CuLaN3 (R-3m, no. 166) by AM05 -> ΔEf 0.19 eV per atom
carbon diselenide (CSe2) (P-3m1, no. 164) by PET-OMat-S (machine-learned potential) (remark: doubtful: it includes the strain energy of another functional's geometry) -> ΔEf 1.32 eV per atom
ZnSc2 (I4/mmm, no. 139) by MACE-MPA-0 (machine-learned potential) -> ΔEf -0.22 eV per atom
Ca6Ba (R-3, no. 148) by SOGGA (remark: doubtful: it includes the strain energy of another functional's geometry) -> ΔEf 0.02 eV per atom
Pb3GeO5 (P-43m, no. 215) by r²SCAN -> ΔEf -1.38 eV per atom
TcAg2F6 (P-3m1, no. 164) by PET-MAD-S 1.6 (machine-learned potential) -> ΔEf -1.71 eV per atom
ordered MoS0.5Se1.5 (Pmm2, no. 25) by LDA (remark: doubtful: it includes the strain energy of another functional's geometry) -> ΔEf -0.80 eV per atom
Pt5Cu (P-62m) by MACE-MPA-0 (machine-learned potential) -> ΔEf 0.00 eV per atom